First-principles data

With r2SCAN, we obtain for Y2CoSi3 (P6/mmm) a distance between the nearest cobalt and silicon atoms of 2.21 Å and a distance between the nearest yttrium and silicon atoms of 3.03 Å.
Calculations on NpIBr₆ (C2/m) with r²SCAN+rVV10 yield a distance between the nearest neptunium and bromine atoms of 2.63 Å and a distance between the nearest iodine and bromine atoms of 2.70 Å.
Calculations on BaAgNbS₄ (P2₁/m) with r²SCAN+rVV10 yield a distance between the nearest niobium and sulfur atoms of 2.27 Å, a distance between the nearest silver and sulfur atoms of 2.50 Å and a distance between the nearest barium and sulfur atoms of 3.13 Å.
With r2SCAN, we obtain for ZrPtZn (P-62m) a distance between the nearest platinum and zinc atoms of 2.59 Å and a distance between the nearest zirconium and platinum atoms of 2.81 Å.
With r2SCAN, we obtain for Cr₃NiSb₄ (P-3m1) a distance between the nearest nickel and antimony atoms of 2.67 Å, a distance between the nearest chromium and nickel atoms of 2.70 Å and a distance between the nearest chromium and antimony atoms of 2.75 Å.
Calculations on La₂ScMg₃ (P4/mmm) with r2SCAN yield a distance between the nearest scandium and magnesium atoms of 3.12 Å and a distance between the nearest lanthanum and magnesium atoms of 3.47 Å.
Calculations on Pd₃AuB (Amm2) with r2SCAN yield a distance between the nearest palladium and boron atoms of 2.01 Å and a distance between the nearest gold and boron atoms of 2.21 Å.
Calculations on NbRhPt₄ (C2/m) with r2SCAN yield a smallest platinum–platinum separation d_min of 2.75 Å and a distance between the nearest niobium and rhodium atoms of 2.77 Å.
Calculations on C₁₆H₁₅N₃O (P2₁) with r²SCAN+rVV10 yield a distance between the nearest carbon and hydrogen atoms of 1.08 Å, a distance between the nearest carbon and oxygen atoms of 1.22 Å, a smallest nitrogen–nitrogen separation d_min of 1.30 Å, a distance between the nearest carbon and nitrogen atoms of 1.36 Å and a smallest carbon–carbon separation d_min of 1.38 Å.
With r2SCAN, we obtain for Hf₂Nb₄C₃S₃ (C2/c) a distance between the nearest niobium and carbon atoms of 2.22 Å, a distance between the nearest hafnium and carbon atoms of 2.24 Å and a distance between the nearest hafnium and sulfur atoms of 2.62 Å.
With r²SCAN+rVV10, we obtain for C₁₇H₁₈N₂S₂ (P-1) a distance between the nearest carbon and hydrogen atoms of 1.08 Å, a distance between the nearest carbon and nitrogen atoms of 1.32 Å, a smallest carbon–carbon separation d_min of 1.39 Å and a distance between the nearest carbon and sulfur atoms of 1.82 Å.
Calculations on Pt₅CuZn₆ (P2/m) with r2SCAN yield a distance between the nearest platinum and zinc atoms of 2.61 Å and a distance between the nearest copper and zinc atoms of 2.65 Å.
Calculations on Sc₄Ni₃Ga₁₆ (P4/mmm) with r2SCAN yield a distance between the nearest nickel and gallium atoms of 2.34 Å, a smallest gallium–gallium separation d_min of 2.58 Å and a distance between the nearest scandium and gallium atoms of 2.87 Å.
Calculations on BaIrSn₅ (P4/mmm) with r2SCAN yield a distance between the nearest iridium and tin atoms of 2.82 Å and a distance between the nearest barium and tin atoms of 3.39 Å.
With r2SCAN, we obtain for Li₄Sr₃As₄ (Immm) a smallest arsenic–arsenic separation d_min of 2.50 Å, a distance between the nearest lithium and arsenic atoms of 2.70 Å, a distance between the nearest strontium and arsenic atoms of 3.18 Å and a distance between the nearest lithium and strontium atoms of 3.19 Å.
With r2SCAN, we obtain for Cs₂RbIF₆ (P-1) a distance between the nearest iodine and fluorine atoms of 2.03 Å, a distance between the nearest rubidium and fluorine atoms of 2.74 Å and a distance between the nearest cesium and fluorine atoms of 2.94 Å.
Calculations on SrCu₅P₂ (Immm) with r2SCAN yield a distance between the nearest copper and phosphorus atoms of 2.25 Å and a distance between the nearest strontium and phosphorus atoms of 3.03 Å.
With r2SCAN, we obtain for SrPtZn (P-6m2) a distance between the nearest platinum and zinc atoms of 2.51 Å and a distance between the nearest strontium and platinum atoms of 3.31 Å.
With r²SCAN+rVV10, we obtain for C₁₆H₁₉NO₂ (P2₁) a distance between the nearest carbon and hydrogen atoms of 1.08 Å, a distance between the nearest carbon and oxygen atoms of 1.22 Å, a smallest carbon–carbon separation d_min of 1.34 Å and a distance between the nearest carbon and nitrogen atoms of 1.46 Å.
Calculations on Pb₃SnBr₈ (R-3m) with r²SCAN+rVV10 yield a distance between the nearest tin and bromine atoms of 3.00 Å and a distance between the nearest lead and bromine atoms of 3.03 Å.
Calculations on NbNiPd (Cmcm) with r2SCAN yield a distance between the nearest niobium and nickel atoms of 2.57 Å and a distance between the nearest nickel and palladium atoms of 2.69 Å.
Calculations on Pd3AuGa2 (Ibam) with r2SCAN yield a distance between the nearest palladium and gallium atoms of 2.43 Å and a distance between the nearest palladium and gold atoms of 2.67 Å.
With r2SCAN, we obtain for RhPt₄ (I4/m) a smallest platinum–platinum separation d_min of 2.76 Å and a distance between the nearest rhodium and platinum atoms of 2.77 Å.
Calculations on MnZrSe₃ (P2₁/m) with r²SCAN+rVV10 yield a distance between the nearest manganese and selenium atoms of 2.57 Å and a distance between the nearest zirconium and selenium atoms of 2.65 Å.
Calculations on Zr₂Mn₃Ni₄ (C2/m) with r2SCAN yield a smallest manganese–manganese separation d_min of 2.40 Å, a smallest nickel–nickel separation d_min of 2.43 Å and a distance between the nearest zirconium and nickel atoms of 2.70 Å.
With r2SCAN, we obtain for Ni6Al2B (Fm-3m) a distance between the nearest nickel and boron atoms of 1.89 Å and a distance between the nearest nickel and aluminum atoms of 2.57 Å.
Calculations on AgPtF₆ (C2/c) with r2SCAN yield a distance between the nearest platinum and fluorine atoms of 1.93 Å and a distance between the nearest silver and fluorine atoms of 2.16 Å.
Calculations on Y₈Sn₃GeTe₄ (R-3m) with r²SCAN+rVV10 yield a distance between the nearest yttrium and germanium atoms of 2.94 Å, a distance between the nearest yttrium and tin atoms of 3.02 Å and a distance between the nearest yttrium and tellurium atoms of 3.14 Å.
With r²SCAN+rVV10, we obtain for C₁₅H₁₄N₂O₅W (P2₁) a distance between the nearest hydrogen and carbon atoms of 1.08 Å, a distance between the nearest carbon and oxygen atoms of 1.15 Å, a distance between the nearest nitrogen and carbon atoms of 1.34 Å, a smallest carbon–carbon separation d_min of 1.38 Å and a distance between the nearest tungsten and carbon atoms of 1.97 Å.
Calculations on YPdTl (P-62m) with r2SCAN yield a distance between the nearest palladium and thallium atoms of 2.81 Å and a distance between the nearest yttrium and palladium atoms of 3.04 Å.
Calculations on PdAgZn4 (F-43m) with r2SCAN yield a smallest zinc–zinc separation d_min of 2.48 Å, a distance between the nearest silver and zinc atoms of 2.91 Å and a distance between the nearest palladium and zinc atoms of 2.91 Å.
Calculations on Na₈CmO₆ (P-1) with r2SCAN yield a shortest Cm–O bond length of 2.16 Å and a distance between the nearest sodium and oxygen atoms of 2.25 Å.